Computed values

Hf6In2N (Fm-3m, no. 225) by r²SCAN => ΔH_f -0.5 eV/atom
Hf2Al3 (Fdd2) by GGA-PBEsol => magnetization M 0.0 μB per atom
Mg4Ir7As6 (Im-3m, no. 229) by r²SCAN => modulus of rigidity 72 GPa, elastic modulus 190 GPa
Ba2As (I4/mmm) by r²SCAN => magnetization M 0.0 μB per atom